We ran r2SCAN+rVV10 on monoclinic K2Cu2NpSe4 [C2/m] and found that its maximum spin moment within an atomic sphere is 3.12 μB.
When monoclinic PbAc2MgO6 [P21/c] is calculated with HSE, the calculated smallest valence-to-conduction band separation at the same k-point is 3.85 eV, the calculated SOC-corrected band gap is 3.49 eV and the calculated min. direct gap (incl. SOC) is 3.82 eV.
When tetragonal Pd5SbSe2 [I4/mmm] is calculated with r2SCAN+rVV10, the ρλ product along the least favorable axis is 37.9 ×10⁻¹⁶ Ω m².
When Sr2Y2Ge2O [I4/mmm] is calculated with r²SCAN, the total solar absorptance of an opaque surface is 61 %, the daylight transmittance of a 10 nm film is 39 %, the spectral extent of optical hyperbolicity is 0.00 eV and the avg. Im ε_inter for λ from 800 to 2500 nm is 11.
When orthorhombic LaFe10Si2 [Immm] is calculated with r²SCAN, the atomic volume is 13.4 Å^3/atom.
We ran r²SCAN on hexagonal LaIr [P63/mmc] and found that its heat of formation is -0.80 eV atom⁻¹.
When tetragonal TiPd4Au3 [I4/mmm] is calculated with r²SCAN, the heat of formation is -0.37 eV atom⁻¹.
We ran r2SCAN+rVV10 on triclinic C16H12Cl4CuN2O5 [P-1] and found that its depth of the other spin channel's band edge below the valence band maximum is 0.06 eV and its opposite-spin conduction band edge above the CBM is 0.71 eV.
We ran HSE on triclinic CsCuFeF6 [P1] and found that its calculated smallest valence-to-conduction band separation at the same k-point is 4.04 eV.
We ran r²SCAN on Y2MnPt3Si4 [P-4m2] and found that its K0 is 147 GPa.
When Cs2AgScCl6 [Fm-3m] is calculated with HSE, the calculated bandgap is 4.90 eV.
We ran r²SCAN on MnPd4Zn [C2/m] and found that its ρλ product along the least favorable axis is 14.1 ×10⁻¹⁶ Ω m².
When monoclinic Co3Ni2Ir2 [C2/m] is calculated with r²SCAN, the ρλ product along the least favorable axis is 12.1 ×10⁻¹⁶ Ω m² and the transport spin polarisation is 34 %.
When monoclinic Nb2Mo2C3 [C2/m] is calculated with r²SCAN, the elastic stiffness constant C44 is 142 GPa, the elastic stiffness constant C55 is 71.4 GPa, the elastic stiffness constant C66 is 199 GPa, the elastic stiffness constant C15 is 79.4 GPa, the elastic stiffness constant C25 is 22.5 GPa and the elastic stiffness constant C35 is 22.1 GPa.
We ran r2SCAN shifted to the HSE06 gap + SOC on CsRbSrI4 [I4mm] and found that its n(E ⊥ c) at 589 nm is 1.78 and its real part of the refractive index for E ∥ c at 589 nm is 1.79.
When tetragonal SrHfZrIr2 [I-4m2] is calculated with r²SCAN, the imaginary dielectric function ε2 (interband only) at 0.5 eV is 46, the imaginary dielectric function ε2 (interband only) at 0.75 eV is 29, the imaginary dielectric function ε2 (interband only) at 1 eV is 18, the imaginary dielectric function ε2 (interband only) at 1.25 eV is 14, the imaginary dielectric function ε2 (interband only) at 1.5 eV is 13 and the imaginary dielectric function ε2 (interband only) at 2 eV is 14.